Calculated properties

Task: estimate the PBEsol + Boltzmann transport with a constant mean free path result for tetragonal molybdenum monoboride (r2SCAN-optimized geometry) (remark: the same calculation in r2SCAN missed its lab check).
Answer: apparent carrier concentration from the magnitude of the mean Hall coefficient at 295 K 4.73 ×10²² cm⁻³ and ratio of Hall mobility to mean free path (in nm) at 295 K 1.27 cm² V⁻¹ s⁻¹

Task: estimate the PBEsol + Boltzmann transport with a constant mean free path result for tetragonal SrPd2Ge2 in I4/mmm (r2SCAN-optimized geometry) (remark: the same calculation in r2SCAN missed its lab check).
Answer: apparent carrier concentration from the magnitude of the mean Hall coefficient at 295 K 15.5 ×10²² cm⁻³ and ratio of Hall mobility to mean free path (in nm) at 295 K 0.361 cm² V⁻¹ s⁻¹

Q: What does LAK + Boltzmann transport with a constant mean free path give for orthorhombic LiLaGe2 in Pnma (r2SCAN-relaxed structure, b < a < c) (remark: the same calculation in r2SCAN missed its lab check; so anisotropic that a polycrystal's value can lie far from the mean)?
A: The apparent carrier concentration from the magnitude of the mean Hall coefficient at 295 K is 2.76 ×10²² cm⁻³ and the ratio of Hall mobility to mean free path (in nm) at 295 K is 0.470 cm² V⁻¹ s⁻¹.

Task: estimate the PBEsol + Boltzmann transport with a constant mean free path result for tetragonal LaOs4B4 in P4_2/n (r2SCAN-optimized geometry) (remark: the same calculation in r2SCAN missed its lab check).
Answer: apparent carrier concentration from the magnitude of the mean Hall coefficient at 295 K 2.02 ×10²² cm⁻³ and ratio of Hall mobility to mean free path (in nm) at 295 K 1.50 cm² V⁻¹ s⁻¹

Q: What does r2SCAN+SOC + Boltzmann transport with a constant mean free path give for Pu2C3-type yttrium sesquicarbide (r2SCAN-optimized geometry) (remark: the same calculation in r2SCAN missed its lab check)?
A: The apparent carrier concentration from the magnitude of the mean Hall coefficient at 295 K is 0.499 ×10²² cm⁻³ and the ratio of Hall mobility to mean free path (in nm) at 295 K is 2.25 cm² V⁻¹ s⁻¹.

Q: What does r2SCAN+SOC + Boltzmann transport with a constant mean free path give for hexagonal LuAuIn in P-62m (r2SCAN-optimized geometry) (remark: the same calculation in r2SCAN missed its lab check; so anisotropic that a polycrystal's value can lie far from the mean)?
A: The apparent carrier concentration from the magnitude of the mean Hall coefficient at 295 K is 0.295 ×10²² cm⁻³.

Task: estimate the LAK + Boltzmann transport with a constant mean free path result for monoclinic La7Os4C9 in C2/m (structure optimized with r2SCAN, axes chosen so that a > c > b) (remark: the same calculation in r2SCAN missed its lab check).
Answer: apparent carrier concentration from the magnitude of the mean Hall coefficient at 295 K 0.676 ×10²² cm⁻³ and ratio of Hall mobility to mean free path (in nm) at 295 K 1.43 cm² V⁻¹ s⁻¹

Task: estimate the r2SCAN+SOC + Boltzmann transport with a constant mean free path result for Zr2Au in I4/mmm (r2SCAN structure) (remark: the same calculation in r2SCAN missed its lab check; the lattice has imaginary phonons at 295 K in one or more functionals).
Answer: apparent carrier concentration from the magnitude of the mean Hall coefficient at 295 K 1.58 ×10²² cm⁻³ and ratio of Hall mobility to mean free path (in nm) at 295 K 1.94 cm² V⁻¹ s⁻¹

Q: What does HSE06 + Boltzmann transport with a constant mean free path give for B2 LuIr in Pm-3m (r2SCAN structure) (remark: the same calculation in r2SCAN missed its lab check; the mean Hall coefficient's sign depends on the scattering that is assumed)?
A: The apparent carrier concentration from the magnitude of the mean Hall coefficient at 295 K is 2.75 ×10²² cm⁻³ and the ratio of Hall mobility to mean free path (in nm) at 295 K is 1.04 cm² V⁻¹ s⁻¹.

Q: What does HSE06 + Boltzmann transport with a constant mean free path give for orthorhombic potassium in Cmcm (relaxed using the r2SCAN functional, a the shortest axis and c the longest) (remark: the same calculation in r2SCAN missed its lab check; in the main functional it relaxed into a higher symmetry)?
A: The apparent carrier concentration from the magnitude of the mean Hall coefficient at 295 K is 1.29 ×10²² cm⁻³ and the ratio of Hall mobility to mean free path (in nm) at 295 K is 2.10 cm² V⁻¹ s⁻¹.

Q: What does LAK + Boltzmann transport with a constant mean free path give for CaIrSn2 in Cmcm (r2SCAN structure, axes a < c < b) (remark: the same calculation in r2SCAN missed its lab check)?
A: The apparent carrier concentration from the magnitude of the mean Hall coefficient at 295 K is 1.73 ×10²² cm⁻³ and the ratio of Hall mobility to mean free path (in nm) at 295 K is 1.74 cm² V⁻¹ s⁻¹.

Task: estimate the r2SCAN+SOC + Boltzmann transport with a constant mean free path result for tetragonal CaGa4 in I4/mmm (r2SCAN-optimized geometry) (remark: the same calculation in r2SCAN missed its lab check; so anisotropic that a polycrystal's value can lie far from the mean).
Answer: apparent carrier concentration from the magnitude of the mean Hall coefficient at 295 K 1.14 ×10²² cm⁻³ and ratio of Hall mobility to mean free path (in nm) at 295 K 2.53 cm² V⁻¹ s⁻¹

Task: estimate the r2SCAN + Boltzmann transport with a constant mean free path result for hexagonal LaZn5 in P6/mmm (r2SCAN-optimized geometry) (remark: this method missed its lab check).
Answer: apparent carrier concentration from the magnitude of the mean Hall coefficient at 295 K 2.40 ×10²² cm⁻³ and ratio of Hall mobility to mean free path (in nm) at 295 K 1.52 cm² V⁻¹ s⁻¹

Task: estimate the r2SCAN+SOC + Boltzmann transport with a constant mean free path result for 1T-palladium ditelluride (r2SCAN-optimized geometry) (remark: the same calculation in r2SCAN missed its lab check; without dispersion, so weakly bound layers or chains may lie too far apart).
Answer: apparent carrier concentration from the magnitude of the mean Hall coefficient at 295 K 1.30 ×10²² cm⁻³ and ratio of Hall mobility to mean free path (in nm) at 295 K 3.25 cm² V⁻¹ s⁻¹

Q: What does r2SCAN+SOC + Boltzmann transport with a constant mean free path give for rhombohedral CdMo6S8 in R-3 (r2SCAN-optimized geometry) (remark: the same calculation in r2SCAN missed its lab check)?
A: The apparent carrier concentration from the magnitude of the mean Hall coefficient at 295 K is 6.56 ×10²² cm⁻³ and the ratio of Hall mobility to mean free path (in nm) at 295 K is 0.288 cm² V⁻¹ s⁻¹.

Task: estimate the HSE06 + Boltzmann transport with a constant mean free path result for hexagonal LaPt2B in P6_222 (r2SCAN-optimized geometry) (remark: the same calculation in r2SCAN missed its lab check).
Answer: apparent carrier concentration from the magnitude of the mean Hall coefficient at 295 K 0.886 ×10²² cm⁻³ and ratio of Hall mobility to mean free path (in nm) at 295 K 2.19 cm² V⁻¹ s⁻¹

Task: estimate the r2SCAN+SOC + Boltzmann transport with a constant mean free path result for Ni3Ti-type ZrPd3 (r2SCAN-optimized geometry) (remark: the same calculation in r2SCAN missed its lab check).
Answer: apparent carrier concentration from the magnitude of the mean Hall coefficient at 295 K 1.34 ×10²² cm⁻³ and ratio of Hall mobility to mean free path (in nm) at 295 K 1.36 cm² V⁻¹ s⁻¹

Task: estimate the r2SCAN+SOC + Boltzmann transport with a constant mean free path result for C15 SrAl2 (r2SCAN-optimized geometry) (remark: the same calculation in r2SCAN missed its lab check).
Answer: apparent carrier concentration from the magnitude of the mean Hall coefficient at 295 K 1.55 ×10²² cm⁻³ and ratio of Hall mobility to mean free path (in nm) at 295 K 3.03 cm² V⁻¹ s⁻¹

Task: estimate the LAK + Boltzmann transport with a constant mean free path result for ZrPtAl in P-62m (r2SCAN structure) (remark: the same calculation in r2SCAN missed its lab check; so anisotropic that a polycrystal's value can lie far from the mean).
Answer: apparent carrier concentration from the magnitude of the mean Hall coefficient at 295 K 0.936 ×10²² cm⁻³ and ratio of Hall mobility to mean free path (in nm) at 295 K 3.87 cm² V⁻¹ s⁻¹

Task: estimate the r2SCAN + Boltzmann transport with a constant mean free path result for orthorhombic LuNiAl2 in Cmcm (r2SCAN-optimized geometry with lattice parameters a < c < b) (remark: this method missed its lab check; so anisotropic that a polycrystal's value can lie far from the mean).
Answer: apparent carrier concentration from the magnitude of the mean Hall coefficient at 295 K 2.24 ×10²² cm⁻³ and ratio of Hall mobility to mean free path (in nm) at 295 K 1.67 cm² V⁻¹ s⁻¹

Q: What does r2SCAN + Boltzmann transport with a constant mean free path give for CaZn2Ge2 in I4/mmm (r2SCAN structure) (remark: this method missed its lab check; the bands' parts of the mean Hall coefficient nearly cancel, so unequal scattering could change even its sign)?
A: The apparent carrier concentration from the magnitude of the mean Hall coefficient at 295 K is 5.72 ×10²² cm⁻³ and the ratio of Hall mobility to mean free path (in nm) at 295 K is 0.458 cm² V⁻¹ s⁻¹.

Task: estimate the r2SCAN+SOC + Boltzmann transport with a constant mean free path result for Mg2Ir5ZnB2 in P4/mbm (r2SCAN structure) (remark: the same calculation in r2SCAN missed its lab check; so anisotropic that a polycrystal's value can lie far from the mean).
Answer: apparent carrier concentration from the magnitude of the mean Hall coefficient at 295 K 2.63 ×10²² cm⁻³ and ratio of Hall mobility to mean free path (in nm) at 295 K 1.61 cm² V⁻¹ s⁻¹

Task: estimate the r2SCAN+SOC + Boltzmann transport with a constant mean free path result for orthorhombic LuZn2 in Imma (relaxed using the r2SCAN functional, a the shortest axis and c the longest) (remark: the same calculation in r2SCAN missed its lab check).
Answer: apparent carrier concentration from the magnitude of the mean Hall coefficient at 295 K 6.13 ×10²² cm⁻³ and ratio of Hall mobility to mean free path (in nm) at 295 K 0.734 cm² V⁻¹ s⁻¹

Task: estimate the HSE06 + Boltzmann transport with a constant mean free path result for BaIr2In9 in P6/mmm (r2SCAN structure) (remark: the same calculation in r2SCAN missed its lab check).
Answer: apparent carrier concentration from the magnitude of the mean Hall coefficient at 295 K 0.540 ×10²² cm⁻³ and ratio of Hall mobility to mean free path (in nm) at 295 K 2.69 cm² V⁻¹ s⁻¹

Q: What does r2SCAN + Boltzmann transport with a constant mean free path give for tetragonal LuAu4 in I4/m (r2SCAN-optimized geometry) (remark: this method missed its lab check)?
A: The apparent carrier concentration from the magnitude of the mean Hall coefficient at 295 K is 2.73 ×10²² cm⁻³ and the ratio of Hall mobility to mean free path (in nm) at 295 K is 1.41 cm² V⁻¹ s⁻¹.

Q: What does HSE06 + Boltzmann transport with a constant mean free path give for orthorhombic Pd3B in Pnma (geometry optimized at the r²SCAN level, axis convention c < a < b) (remark: the same calculation in r2SCAN missed its lab check)?
A: The apparent carrier concentration from the magnitude of the mean Hall coefficient at 295 K is 5.25 ×10²² cm⁻³ and the ratio of Hall mobility to mean free path (in nm) at 295 K is 0.909 cm² V⁻¹ s⁻¹.

Task: estimate the HSE06 + Boltzmann transport with a constant mean free path result for orthorhombic tantalum iridium telluride in Pmn2_1 (relaxed using the r2SCAN functional, a the shortest axis and c the longest) (remark: the same calculation in r2SCAN missed its lab check; without dispersion, so weakly bound layers or chains may lie too far apart; its Fermi surface is small, so slight doping could change this greatly; this method found a gap on its coarse mesh, which may be false; so anisotropic that a polycrystal's value can lie far from the mean; numerically unsure, as it hardly conducts in one direction).
Answer: apparent carrier concentration from the magnitude of the mean Hall coefficient at 295 K 0.0179 ×10²² cm⁻³

Q: What does PBEsol + Boltzmann transport with a constant mean free path give for Zr5Al3C in P63/mcm (r2SCAN structure) (remark: the same calculation in r2SCAN missed its lab check; so anisotropic that a polycrystal's value can lie far from the mean)?
A: The apparent carrier concentration from the magnitude of the mean Hall coefficient at 295 K is 3.29 ×10²² cm⁻³ and the ratio of Hall mobility to mean free path (in nm) at 295 K is 1.20 cm² V⁻¹ s⁻¹.

Q: What does r2SCAN+SOC + Boltzmann transport with a constant mean free path give for RhGa3 in P42/mnm (r2SCAN structure) (remark: the same calculation in r2SCAN missed its lab check)?
A: The apparent carrier concentration from the magnitude of the mean Hall coefficient at 295 K is 1.65 ×10²² cm⁻³ and the ratio of Hall mobility to mean free path (in nm) at 295 K is 0.621 cm² V⁻¹ s⁻¹.

Q: What does LAK + Boltzmann transport with a constant mean free path give for In5Bi3 in I4/mcm (r2SCAN structure) (remark: the same calculation in r2SCAN missed its lab check; without dispersion, so weakly bound layers or chains may lie too far apart; may not be converged)?
A: The apparent carrier concentration from the magnitude of the mean Hall coefficient at 295 K is 1.88 ×10²² cm⁻³ and the ratio of Hall mobility to mean free path (in nm) at 295 K is 1.66 cm² V⁻¹ s⁻¹.

Q: What does r2SCAN+SOC + Boltzmann transport with a constant mean free path give for orthorhombic LaSn in Cmcm (geometry optimized at the r²SCAN level, axis convention c < a < b) (remark: the same calculation in r2SCAN missed its lab check; so anisotropic that a polycrystal's value can lie far from the mean)?
A: The apparent carrier concentration from the magnitude of the mean Hall coefficient at 295 K is 2.09 ×10²² cm⁻³ and the ratio of Hall mobility to mean free path (in nm) at 295 K is 1.27 cm² V⁻¹ s⁻¹.

Task: estimate the HSE06 + Boltzmann transport with a constant mean free path result for Ti3AlC in Pm-3m (r2SCAN structure) (remark: the same calculation in r2SCAN missed its lab check; the lattice has imaginary phonons at 295 K in one or more functionals).
Answer: apparent carrier concentration from the magnitude of the mean Hall coefficient at 295 K 2.60 ×10²² cm⁻³ and ratio of Hall mobility to mean free path (in nm) at 295 K 1.44 cm² V⁻¹ s⁻¹